Simulation summary

reaction chd* → cyclo[CH2CHCHCHCHCH]* + H* on Mo(110) precovered with 1.1 PhMe per nm², 1.75 nm² cell, chd: 1,3-cyclohexadiene | RPBE//rev-vdW-DF2 (remark: any barrier to entering the layer is left out) | transition-state energy referenced to the vapor-phase reactant: -0.60 eV